Calculated properties

At the HSE06 level, monoclinic Ca5B3O9F in Cm, #8 (+0.75% uniaxial strain along [010]) shows a calculated smallest valence-to-conduction band gap at the same k-point of 6.045 eV.
At the GW (G0W0@r2SCAN) level, monoclinic Ba2CuAgCd2S5 in Cm, #8 (+2.25% biaxial strain in the (001) plane, other dimensions held) shows a calculated smallest valence-to-conduction band gap at the same k-point of 1.704 eV.
At the PBE0 level, rhombohedral B2NP in R3m, #160 (+3% biaxial strain in the (10-10) plane) shows a calculated smallest valence-to-conduction band gap at the same k-point of 2.496 eV.
According to optB86b-vdW, monoclinic K2Li4LaAcAs4 in C2/m, #12 (-0.5% biaxial strain in the (001) plane) has a calculated smallest valence-to-conduction band gap at the same k-point of 0.979 eV.
According to HISS, trigonal lithium mercury bismuth fluoride LiHgBiF6 in P3, #143 (+1% uniaxial strain along [0001]) has a calculated smallest valence-to-conduction band gap at the same k-point of 6.307 eV.
According to DD-r2SCANH, MgLu2SiO6 in I4/m has a calculated smallest valence-to-conduction band gap at the same k-point of 6.585 eV.
According to HSE06, alpha-NaAlO2 has a calculated smallest valence-to-conduction band gap at the same k-point of 6.913 eV.
According to HSE06, cubic magnesium copper phosphide MgCuP in F-43m, #216 has a calculated smallest valence-to-conduction band gap at the same k-point of 1.711 eV.
At the LDA level, TiNH in F-43m (+3% shear strain between [001] and [110]) shows a calculated smallest valence-to-conduction band gap at the same k-point of 0.493 eV.
According to rMGGAC, RbNaPH in P3m1 has a calculated smallest valence-to-conduction band gap at the same k-point of 2.103 eV.
At the DD-r2SCANH level, rhombohedral NaAsTe2 in R3m, #160 shows a calculated smallest valence-to-conduction band gap at the same k-point of 1.559 eV.
At the PBEsol level, rhombohedral BiFeO3 (-2% biaxial strain in the (0001) plane) shows a calculated smallest valence-to-conduction band gap at the same k-point of 0.810 eV.
According to HISS+SOC, rhombohedral cadmium beryllium telluride Cd4BeTe5 in R3m, #160 has a calculated smallest valence-to-conduction band gap at the same k-point of 1.749 eV.
According to PBEsol+D3(BJ), In2Al2P3As in P-4m2 has a calculated smallest valence-to-conduction band gap at the same k-point of 1.085 eV.
At the PBEsol level, rhombohedral scandium calcium tin oxide Sc2CaSnO6 in R3, #146 shows a calculated smallest valence-to-conduction band gap at the same k-point of 3.691 eV.
At the HSE06 level, tetragonal LiAgSO4 in I-4, #82 shows a calculated smallest valence-to-conduction band gap at the same k-point of 5.315 eV.
According to HSE06, monoclinic SnGe2Se6 in C2/c, #15 has a calculated smallest valence-to-conduction band gap at the same k-point of 2.148 eV.
At the r2SCAN+D3(BJ)-ATM level, Lu2ZnTiO6 in R-3 shows a calculated smallest valence-to-conduction band gap at the same k-point of 3.536 eV.
At the N12-SX level, orthorhombic Sc2FeRuIn2 intermetallic in Amm2, #38 (+2.4% uniaxial strain along [100]) shows a calculated smallest valence-to-conduction band gap at the same k-point of 0.882 eV.
At the HSE06 level, CsCuS in P63/mmc shows a calculated smallest valence-to-conduction band gap at the same k-point of 1.645 eV.
At the r2SCAN+D3(BJ) level, monoclinic strontium palladium oxide SrPdO3 in C2/m, #12 (+1% biaxial strain in the (010) plane) shows a calculated smallest valence-to-conduction band gap at the same k-point of 1.947 eV.
According to MS-PBEl, RbLi2BiBr3Cl3 in P1 has a calculated smallest valence-to-conduction band gap at the same k-point of 3.938 eV.
At the HSE06 level, monoclinic potassium tin cadmium telluride K2SnCd2Te4 in C2/m, #12 shows a calculated smallest valence-to-conduction band gap at the same k-point of 1.716 eV, a VRH shear modulus G of 10.10 GPa, a VRH-averaged elastic modulus E of 25.88 GPa, a Poisson's ratio from the Hill-averaged bulk and shear moduli of 0.281, a longitudinal sound velocity vl (polycrystalline) of 2.619 km/s and an isotropic aggregate VS of 1.445 km/s.
At the AM05 level, rhombohedral ordered Mg0.25Cd0.5Zn0.25Te in R3m, #160 shows a calculated smallest valence-to-conduction band gap at the same k-point of 0.919 eV.
According to LDA, orthorhombic B3P2Sb in Imm2, #44 has a calculated smallest valence-to-conduction band gap at the same k-point of 0.768 eV.
According to LDA, rhombohedral Li3TaSSe3 in R3m, #160 has a calculated smallest valence-to-conduction band gap at the same k-point of 2.939 eV.
According to TASK, rhombohedral Rb3MoO3F3 in R3, #146 has a calculated smallest valence-to-conduction band gap at the same k-point of 5.119 eV.
According to BEEF-vdW, orthorhombic strontium lead selenide SrPb3Se4 in Cmmm, #65 has a calculated smallest valence-to-conduction band gap at the same k-point of 0.943 eV.
At the M08-SO level, rhombohedral ordered MgS0.8Te0.2 in R3m, #160 shows a calculated smallest valence-to-conduction band gap at the same k-point of 3.434 eV.
According to r2SCAN+rVV10, hexagonal MgGeO2 in P63mc, #186 has a calculated smallest valence-to-conduction band gap at the same k-point of 1.849 eV.
At the optB86b-vdW level, monoclinic Ge3Sn3Se2Te4 in C2/m, #12 (remark: doubtful: the gap is so narrow that the bands may be crossed or inverted) shows a calculated smallest valence-to-conduction band gap at the same k-point of 0.126 eV.
At the HSE06 level, tetragonal beryllium selenide BeSe in P42/mnm, #136 shows a calculated smallest valence-to-conduction band gap at the same k-point of 4.311 eV. When BeSe (zincblende, F-43m) is measured, the smallest direct gap is 5.5 eV (direct gap at zone centre).